With Boltzmann equation in r2SCAN+U, with Mg's mass set to 87.6, we obtain for Ba2MgCoV2F14 (C2/c) (temperature: 300, mass of: Mg, mass: 87.6) (remark: without scattering by spins) a lattice thermal conductivity along the b axis at room temperature (BTE, r2SCAN+U) with the atomic mass of one element modified of 1.06 W/m-K and a lattice thermal conductivity along the c axis at room temperature (BTE, r2SCAN+U, one element's mass altered) of 1.15 W/m-K.
With Boltzmann equation in r2SCAN+U, with U's mass set to 58.7, we obtain for Cr2UO6 (chromium uranium oxide) (P-31m) (temperature: 300, grain: 20, mass of: U, mass: 58.7) (remark: without scattering by spins) a lattice thermal conductivity along the b axis at room temperature (BTE, r2SCAN+U) with the atomic mass of one element modified of 31.41 W/m-K, a lattice thermal conductivity along the c axis at room temperature (BTE, r2SCAN+U, one element's mass altered) of 30.07 W/m-K and an average lattice thermal conductivity for a grain size of 20 nm at room temperature (BTE, r2SCAN+U, atomic mass of one element changed) of 10.55 W/m-K.
Calculations on Ni2GeO4 (Fd-3m) (temperature: 300, grain: 50, mass of: Ge, mass: 300.0) with Boltzmann equation in r2SCAN+U, with Ge's mass set to 300 (remark: without scattering by spins) yield a lattice thermal conductivity along the b axis at room temperature (BTE, r2SCAN+U) with the atomic mass of one element modified of 30.73 W/m-K, a lattice thermal conductivity along the c axis at room temperature (BTE, r2SCAN+U, one element's mass altered) of 30.73 W/m-K and an average lattice thermal conductivity for a grain size of 50 nm at room temperature (BTE, r2SCAN+U, atomic mass of one element changed) of 7.67 W/m-K.
Calculations on NiO (Fm-3m) (temperature: 300, grain: 50, mass of: O, mass: 58.7) with Boltzmann equation in r2SCAN+U, with O's mass set to 58.7 (remark: without scattering by spins) yield a lattice thermal conductivity along the b axis at room temperature (BTE, r2SCAN+U) with the atomic mass of one element modified of 45.29 W/m-K, a lattice thermal conductivity along the c axis at room temperature (BTE, r2SCAN+U, one element's mass altered) of 45.29 W/m-K and an average lattice thermal conductivity for a grain size of 50 nm at room temperature (BTE, r2SCAN+U, atomic mass of one element changed) of 25.29 W/m-K.
With Boltzmann equation in r2SCAN+U, with Mn's mass set to 75, we obtain for Mn2FeCr3O8 (manganese iron chromium oxide) (R-3m) (temperature: 300, mass of: Mn, mass: 75.0) (remark: without scattering by spins) a lattice thermal conductivity along the b axis at room temperature (BTE, r2SCAN+U) with the atomic mass of one element modified of 24.96 W/m-K and a lattice thermal conductivity along the c axis at room temperature (BTE, r2SCAN+U, one element's mass altered) of 24.23 W/m-K.
With Boltzmann equation in r2SCAN+U, with Li's mass set to 1, we obtain for LiNiSnO4 (lithium nickel tin oxide) (Imma) (temperature: 300, grain: 20, mass of: Li, mass: 1.0) (remark: without scattering by spins) a lattice thermal conductivity along the b axis at room temperature (BTE, r2SCAN+U) with the atomic mass of one element modified of 14.80 W/m-K, a lattice thermal conductivity along the c axis at room temperature (BTE, r2SCAN+U, one element's mass altered) of 12.27 W/m-K and an average lattice thermal conductivity for a grain size of 20 nm at room temperature (BTE, r2SCAN+U, atomic mass of one element changed) of 4.82 W/m-K.
With Boltzmann equation in r2SCAN+U, with Ag's mass set to 27, we obtain for Ag2NiMnO4 (silver nickel manganese oxide) (P2/m) (temperature: 300, mass of: Ag, mass: 27.0) (remark: without scattering by spins) a lattice thermal conductivity along the b axis at room temperature (BTE, r2SCAN+U) with the atomic mass of one element modified of 31.73 W/m-K and a lattice thermal conductivity along the c axis at room temperature (BTE, r2SCAN+U, one element's mass altered) of 35.22 W/m-K.
Calculations on Al3CrO6 (aluminum chromium oxide) (R3) (temperature: 300, mass of: Cr, mass: 27.0) with Boltzmann equation in r2SCAN+U, with Cr's mass set to 27 (remark: without scattering by spins) yield a lattice thermal conductivity along the b axis at room temperature (BTE, r2SCAN+U) with the atomic mass of one element modified of 31.35 W/m-K and a lattice thermal conductivity along the c axis at room temperature (BTE, r2SCAN+U, one element's mass altered) of 32.58 W/m-K.
With Boltzmann equation in r2SCAN+U, with Mg's mass set to 58.7, we obtain for MgNi4O8 (R-3m) (temperature: 300, mass of: Mg, mass: 58.7) (remark: without scattering by spins) a lattice thermal conductivity along the b axis at room temperature (BTE, r2SCAN+U) with the atomic mass of one element modified of 34.58 W/m-K and a lattice thermal conductivity along the c axis at room temperature (BTE, r2SCAN+U, one element's mass altered) of 11.70 W/m-K.
Calculations on Na2Mn3O7 (sodium manganese oxide) (P-1) (temperature: 300, grain: 50, mass of: Na, mass: 108.0) with Boltzmann equation in r2SCAN+U, with Na's mass set to 108 (remark: without scattering by spins) yield a lattice thermal conductivity along the b axis at room temperature (BTE, r2SCAN+U) with the atomic mass of one element modified of 3.23 W/m-K, a lattice thermal conductivity along the c axis at room temperature (BTE, r2SCAN+U, one element's mass altered) of 4.48 W/m-K and an average lattice thermal conductivity for a grain size of 50 nm at room temperature (BTE, r2SCAN+U, atomic mass of one element changed) of 2.91 W/m-K.